First-principles data

At the HSE06 hybrid DFT level, KLaO2 (space group R-3m) shows a calculated smallest direct band-gap energy Eg,dir of 5.23 eV.